Computed values

Task: estimate the binary-encounter-Bethe (BEB) theory on G0W0 levels//ωB97X-D3(BJ) result for gaseous SnH2Ph (name: dihydrido(phenyl)tin) (remark: not checked against measurements).
Answer: electron energy at the ionization cross section maximum 65 eV

Task: estimate the RPBE//r2SCAN+rVV10 result for the ligand transfer F* + GeCl4 → Cl* + GeFCl3, which hands Cl to a top In atom (originally bonded to 6 F) on InF3(01-12) (1.17 nm² cell) (remark: not checked against measurements).
Answer: ΔE_min of the bound states found relative to the separated reactants 0.12 eV and reaction energy from the most strongly bound state found to the separated products -0.24 eV

Task: estimate the HISS result for an O vacancy with added NH near the interface of orthorhombic HfO2(100) on amorphous SiO2 (at a depth of 0.3 Å in orthorhombic HfO2, measured from interface 1) (remark: one site in one model; includes a wider rearrangement of the stack; not checked against measurements).
Answer: free-radical NH binding energy (positive for binding), total charge +1 unchanged 4.54 eV

Q: What does RPBE give for P in place of Si at the CSL interface of tetragonal MoSi2(110) with β-Si3N4(0001) (area per solute 0.53 nm², supercell with 3:1 surface cells, rotation angle 29.9°, in-plane strains in Si3N4 of 3.1% and 2.8%) (remark: not checked against measurements; an idealized interface, with no sites tried inside the Si3N4)?
A: The min E_seg vs. substitutional solute in bulk MoSi2 (E_seg < 0: segregation favored) is -0.68 eV.

Q: What does HSE06-D3(BJ)//r2SCAN+rVV10 give for the ligand transfer F* + Ti(NMe2)4 → NMe2* + TiF(NMe2)3, which hands NMe2 to a top Hf atom (originally bonded to 6 F) on HfF4(100) (1.52 nm² slab cell) (remark: r2SCAN+rVV10 missed its lab check on barriers; a higher saddle may lie on the way; a lower path may exist)?
A: The activation energy from the adsorbed state is 0.16 eV, the saddle-point energy relative to the separated reactants is -1.66 eV and the reverse barrier height referenced to the adsorbed products is 0.20 eV.

Q: What does detailed balance with unit sticking on rev-vdW-DF2 give for AlH2(EtCp) adsorbed on Al/Ru-terminated RuAl(110) (remark: this method missed its lab check on binding energies; an adsorbate's ring lies on the surface, and has nearly left its metal)?
A: The log10 of the thermal desorption rate constant k_des in s⁻¹ at 200 °C is -27.8, the log10 of the thermal desorption rate constant k_des in s⁻¹ at 300 °C is -19.6 and the log10 of the thermal desorption rate constant k_des in s⁻¹ at 400 °C is -13.8.

Task: estimate the r2SCAN ΔSCF on HSE06 geometries result for a Si atom (bonded to 1 S at 2.18 Å and 3 Si at 2.33 to 2.41 Å; bonded to the added S; 0.8 Å into the Si from the interface) at a Si dangling bond (backed by three Si, a model of the Pb1 centre) with added S (charge +1; at the interface) in a stack of (001)Si/SiO2 structure (remark: atoms' shifts narrowly missed their lab check; one small model of the interface; the frozen core made Si's shifts 12% too large in test molecules).
Answer: ΔEB(Si 2p) referenced to the mean EB inside the Si without the defect 0.83 eV

Task: estimate the DFT-HSE06 result for the Hf-Cl pair (HfZr–ClO) in monoclinic zirconia (charge 0, spin 1/2, on the O site with 3 Zr at a mean 2.09 Å, about C1 symmetry, nucleus: Zr with 7 O at 2.06 to 2.30 Å, 3.3 Å from the atom with the most spin) (remark: hardly checked against measurements for such a metal; the orbital term is left out, and may be large; the isotropic part lacks core polarization).
Answer: axial hyperfine parameter b of ⁹¹Zr (defined by A∥ = a + 2b) -0.68 MHz

Task: estimate the PBEsol on r2SCAN+rVV10 geometries result for the perovskite polymorph of KNbO3 (coherently strained (110) film, biaxial ε∥ = 0%, R3m symmetry, referred to pseudocubic axes with b ≥ a) (remark: this method missed its lab check; one mode may be slightly unstable).
Answer: electronic dielectric constant along a 5.46, b-axis optical permittivity 5.46 and optical dielectric constant along the c axis 5.47

Q: What does optB88-vdW//rev-vdW-DF2 give for the reaction CH3CH2O* → CH3CHO* + H* on Ni(111) (remark: not checked against measurements)?
A: The reaction energy with each species adsorbed separately is 0.29 eV.

Q: What does LAK on r2SCAN geometries give for an O atom (bonded to 2 Ga and 1 Zn; 2.66 Å from the defect) at interstitial H (charge -1; as a hydroxyl; nearest metals Ga at 2.4 Å, Ga at 2.6 Å, Ga at 2.8 Å, Ga at 2.9 Å and Ga at 3.1 Å) in Ga-Zn-O in the amorphous phase (Ga:Zn at. ratio 2:1) (remark: such values missed their lab check; a learned potential made the glass; metals trap two of the electrons)?
A: The C_Q(¹⁷O) is 5.28 MHz.

Task: estimate the detailed balance with unit sticking on RPBE//rev-vdW-DF2 result for CHCNH2 adsorbed on Co/Si-terminated CoSi2(110) (remark: the same calculation in rev-vdW-DF2 missed its lab check on binding energies).
Answer: log10 of the thermal desorption rate constant k_des in s⁻¹ at 200 °C -3.2, log10 of the thermal desorption rate constant k_des in s⁻¹ at 300 °C 0.6 and log10 of the thermal desorption rate constant k_des in s⁻¹ at 400 °C 3.2

Q: What does r2SCAN molecular dynamics give for the recoil ejection of AlO from the surface of (110) surface of aluminum, initially bare, with 2.2 oxygen atoms added per square nanometer (collective kick of the AlO unit (shared ligands in) along the surface normal, outward, 6 Al–Al, 1 Al–O and 2 O–Al bonds to the surface, Al at −1.29 Å relative to the highest atom, 0.90 nm² cell, 0 K, one 8.59 eV trajectory)?
A: The rise in potential energy 8.66 fs into the simulation is 1.05 eV, the rise in potential energy 17.92 fs into the simulation is 1.58 eV, the rise in potential energy 29.14 fs into the simulation is 2.80 eV, the rise in potential energy 40.02 fs into the simulation is 3.61 eV, the rise in potential energy 53.2 fs into the simulation is 4.69 eV and the rise in potential energy 69.17 fs into the simulation is 4.77 eV.

Q: What does r2SCAN on PBEsol geometries give for interstitial N at the 1/2⟨110⟩ 60° dislocation in Pt in Fm-3m (Burgers vector 1/2⟨110⟩, line along ⟨110⟩, glide plane (111), one defect per 8.3 Å of line) (remark: this method missed its lab check in other metals)?
A: The segregation energy to the dislocation, sign chosen so that positive means attraction is 0.78 eV.

Q: What does rev-vdW-DF2 give for the elementary step Hf(NH3)I2* → HfI2* + NH3* on HfN(100) with mixed Hf/N termination (remark: this method puts whole depositions too far uphill)?
A: The reaction energy with each species adsorbed separately is -0.14 eV.

Task: estimate the DFT-r2SCAN result for In-site Ag (AgIn) in cubic indium oxide (lowest-energy configuration for each charge state) (remark: the supercell may bias an open shell's anisotropy; not checked against measurements).
Answer: lowest eigenvalue of the elastic dipole tensor in charge state -1, with the Fermi level at the VBM (positive for lattice expansion) 2.1 eV, elastic dipole P_mid (intermediate eigenvalue, positive for outward expansion of the crystal), charge -1, EF = VBM 4.9 eV and largest principal elastic dipole component, q = -1, Fermi level referenced to and set at the VBM (positive sign for lattice dilation) 5.1 eV

Task: estimate the DFT-r2SCAN result for C on Ga's site with added H near the interface of Al2O3 on cation-terminated In0.5Ga0.5As(001) (depth 2.9 Å in In0.5Ga0.5As from interface 1, upper cation-terminated In0.5Ga0.5As(001)/Al2O3 interface) (remark: one site in one model; shallow levels aren't counted; includes a wider rearrangement of the stack; the defect moves or rebonds away from this site).
Answer: stable charge state q for EF anywhere in the In0.5Ga0.5As band gap 0.00 e

Q: What does PBEsol on HSE06 geometries give for the Ta-Lu pair (TaHf–LuHf) in m-hafnium oxide (charge -1, spin 1/2, about C1 symmetry, nucleus: Hf with 7 O at 2.01 to 2.27 Å, 3.39 Å from the atom with the most spin)?
A: The net spin within the atom's Voronoi cell is 0.018 electrons.

Q: What does B3LYP-D4/C-PCM with no outer waters give for the aqueous [Pb(HSO4)(H2O)5]⁺ ion (roughly octahedral, singlet, ligand bound by 1 sulfuryl O, protonated at sulfuryl O; ligand, in any protonation state: sulfate)?
A: The r(O–H) for the most positive H is 0.971 Å, the vibrational zero-point energy is 386.5 kJ mol⁻¹ and the coordination number of the Pb center is 6.

Task: estimate the r2SCAN + Landauer transport result for Ti at the Σ5 (001) twist grain boundary in fcc Cu (substituting for Cu, 3.13 solute atoms per nm²) (remark: this method missed its lab check on pure metals' clean boundaries; what a magnetic solute adds depends strongly on the functional; the functionals differ on the solute's moment; may not be converged).
Answer: spin-up areal resistance 1.90 fΩ m² and spin-down channel area-specific resistance 0.994 fΩ m²

Task: estimate the DFT-r2SCAN result for the Si-Ca pair (SiAl–CaAl) in α-alumina in R-3c, no. 167 (q = -2) (remark: such values missed their lab check).
Answer: initial-state shift in O 1s core-electron binding energy (ΔCEBE) from its perfect-crystal value, for a single atom 3.0 Å from the defect center -1.91 eV, initial-state shift in O 1s core-electron binding energy (ΔCEBE) from its perfect-crystal value, for a single atom 3.2 Å from the defect center -1.13 eV, initial-state O 1s BE shift vs. pristine bulk (one atom at 3.4 Å from the defect center, lower-valued of 2 distinct environments there) -1.72 eV, initial-state O 1s core-level binding energy shift relative to the pristine crystal for an atom 3.4 Å from the defect center (higher value of 2 inequivalent site types at that distance) -0.76 eV, initial-state shift in O 1s core-electron binding energy (ΔCEBE) from its perfect-crystal value, for a single atom 3.7 Å from the defect center -1.35 eV and initial-state shift in O 1s core-electron binding energy (ΔCEBE) from its perfect-crystal value, for a single atom 4.0 Å from the defect center -1.25 eV

Task: estimate the rev-vdW-DF2//r2SCAN+rVV10 result for the reaction Al* + 3 F* + 2 HBr(g) → Al vacancy + AlFBr2(g) + 2 HF(g) at a top Al atom (originally bonded to 6 F) on α-AlF3(01-12) at its sixfold-coordinated site (1.92 nm² slab cell) (remark: r2SCAN+rVV10 missed its lab check on which materials etch).
Answer: overall reaction energy per atom removed 5.30 eV

Q: What does rev-vdW-DF2 give for an antiparallel MgCl2/HfS2 heterobilayer with AbC BaC stacking (MgCl2 on top) (atomic planes listed from the bottom, A/B/C for anions, layers strained to share one in-plane unit cell) (remark: not checked against measurements)?
A: The vacuum-aligned VBM (upper-side vacuum) is -6.450 eV and the energy of the conduction band bottom with the top-side vacuum level set to zero is -5.256 eV.

Q: What does transition-state theory on HSE06-D3(BJ)//r2SCAN+rVV10 with a ωB97M-V cluster correction give for the reaction N-H* + SnCl4 → N-SnCl3* + HCl (first ligand exchange) on β-Si3N4(0001) surface with 6.0 NH2/nm² and 6.0 NH/nm² (A_cell = 1.50 nm²) (remark: r2SCAN+rVV10 missed its lab check on barriers)?
A: The log10 of the reaction rate per free site (s⁻¹) from the gas phase at 1 Torr and 100 °C is -1.0, the log10 of the reaction rate per free site (s⁻¹) from the gas phase at 1 Torr and 200 °C is -0.8, the log10 of the reaction rate per free site (s⁻¹) from the gas phase at 1 Torr and 300 °C is -0.6 and the log10 of the reaction rate per free site (s⁻¹) from the gas phase at 1 Torr and 400 °C is -0.5.